DFT results

Within r²SCAN, the antipolar Pbca phase of HfO2 with Ca substituted on 6.25% of the cation sites and 3.12% of the O sites vacant for charge compensation (clamped to the polar phase's (111) plane at +2% biaxial strain, in its own lowest orientation, one quasi-random Hf30Ca2O62 cell) (remark: not checked against measurements) is found to have a shortest edge length of the pseudo-cubic unit cell of 5.060 angstrom, a median of the three pseudocubic lattice parameters of 5.139 angstrom and a largest of the three pseudocubic cell lengths of 5.291 angstrom. Within r²SCAN+rVV10, the antipolar Pbca phase of HfO2 with Gd substituted on 6.25% of the cation sites and 1.56% of the O sites vacant for charge compensation (clamped to the polar phase's (111) plane at +3% biaxial strain, in its own lowest orientation, one quasi-random Hf30Gd2O63 cell) (remark: not checked against measurements) is found to have a shortest edge length of the pseudo-cubic unit cell of 5.117 angstrom, a median of the three pseudocubic lattice parameters of 5.131 angstrom and a largest of the three pseudocubic cell lengths of 5.288 angstrom. Within LDA, antipolar orthorhombic (Pbca) Hf0.5Zr0.5O2 with Gd on 12.5% of the cation sites and F on 6.25% of the anion sites (stress-free, one quasi-random Hf14Zr14Gd4O60F4 cell) (remark: not checked against measurements) is found to have a shortest edge length of the pseudo-cubic unit cell of 5.025 angstrom, a median of the three pseudocubic lattice parameters of 5.078 angstrom and a largest of the three pseudocubic cell lengths of 5.226 angstrom. Y,Ta-codoped polar orthorhombic HfO2 (Pca2₁) with 6.25% Y and 6.25% Ta on the cation sites (clamped to the polar phase's (001) plane at -2% biaxial strain, in its own lowest orientation, one quasi-random Hf28Y2Ta2O64 cell) was studied in r²SCAN+rVV10 (remark: not checked against measurements), where its shortest edge length of the pseudo-cubic unit cell equals 4.929 angstrom, its median of the three pseudocubic lattice parameters equals 5.134 angstrom and its largest of the three pseudocubic cell lengths equals 5.257 angstrom. the tetragonal polymorph of ZrO2 (P42/nmc) with 6.25% of its cation sites taken by Ba and 12.5% by Ta (stress-free, one quasi-random Zr26Ta4Ba2O64 cell) was studied in LDA (remark: not checked against measurements; the tetragonal cell is distorted, and is tetragonal only on average), where its shortest edge length of the pseudo-cubic unit cell equals 5.100 angstrom, its median of the three pseudocubic lattice parameters equals 5.129 angstrom and its largest of the three pseudocubic cell lengths equals 5.133 angstrom. Within r²SCAN, the antipolar Pbca phase of Hf0.5Zr0.5O2 with uncompensated oxygen vacancies at 1.56% of the oxygen sites (clamped to the polar phase's (001) plane at +2% biaxial strain, in its own lowest orientation, one quasi-random Hf16Zr16O63 cell) (remark: not checked against measurements) is found to have a shortest edge length of the pseudo-cubic unit cell of 4.946 angstrom, a median of the three pseudocubic lattice parameters of 5.153 angstrom and a largest of the three pseudocubic cell lengths of 5.369 angstrom. non-polar orthorhombic (Pbcn) HfO2 with Ti on 12.5% of the cation sites (clamped to the polar phase's (001) plane at -2% biaxial strain, in its own lowest orientation, one quasi-random Hf28Ti4O64 cell) was studied in LDA (remark: not checked against measurements), where its shortest edge length of the pseudo-cubic unit cell equals 4.838 angstrom, its median of the three pseudocubic lattice parameters equals 5.053 angstrom and its largest of the three pseudocubic cell lengths equals 5.624 angstrom. Within LDA, the tetragonal P42/nmc phase of ZrO2 with La (6.25% of cation sites) and Sc (6.25% of cation sites), charge-balanced by vacancies on 3.12% of the O sublattice (stress-free, one quasi-random Zr28La2Sc2O62 cell) (remark: not checked against measurements; the tetragonal cell is distorted, and is tetragonal only on average) is found to have a shortest edge length of the pseudo-cubic unit cell of 5.069 angstrom, a median of the three pseudocubic lattice parameters of 5.071 angstrom and a largest of the three pseudocubic cell lengths of 5.115 angstrom. Al,Ta-codoped polar orthorhombic ZrO2 (Pca2₁) with 6.25% Al and 6.25% Ta on the cation sites (clamped to the polar phase's (001) plane at +2% biaxial strain, in its own lowest orientation, one quasi-random Zr28Al2Ta2O64 cell) was studied in LDA (remark: not checked against measurements), where its shortest edge length of the pseudo-cubic unit cell equals 4.916 angstrom, its median of the three pseudocubic lattice parameters equals 5.076 angstrom and its largest of the three pseudocubic cell lengths equals 5.312 angstrom. Within GGA-PBEsol, monoclinic P21/c HfO2 with 6.25% cation-site Lu doping and 1.56% of O sites vacant for charge compensation (clamped to the polar phase's (111) plane at -2% biaxial strain, in its own lowest orientation, one quasi-random Hf30Lu2O63 cell) (remark: not checked against measurements; the monoclinic phase is strongly distorted) is found to have a shortest edge length of the pseudo-cubic unit cell of 5.039 angstrom, a median of the three pseudocubic lattice parameters of 5.144 angstrom and a largest of the three pseudocubic cell lengths of 5.334 angstrom. Within GGA-PBEsol, antipolar o-ZrO2 (Pbca) doped with 12.5 cat.% V and with N on 6.25% of the anion sites (stress-free, one quasi-random Zr28V4O60N4 cell) (remark: not checked against measurements) is found to have a shortest edge length of the pseudo-cubic unit cell of 4.980 angstrom, a median of the three pseudocubic lattice parameters of 5.046 angstrom and a largest of the three pseudocubic cell lengths of 5.207 angstrom. the tetragonal polymorph of Hf0.5Zr0.5O2 (P42/nmc) with 6.25% of its cation sites taken by Sr and 12.5% by Ta (stress-free, one quasi-random Hf13Zr13Ta4Sr2O64 cell) was studied in HSE (remark: not checked against measurements; the tetragonal cell is distorted, and is tetragonal only on average), where its shortest edge length of the pseudo-cubic unit cell equals 5.107 angstrom, its median of the three pseudocubic lattice parameters equals 5.125 angstrom and its largest of the three pseudocubic cell lengths equals 5.166 angstrom.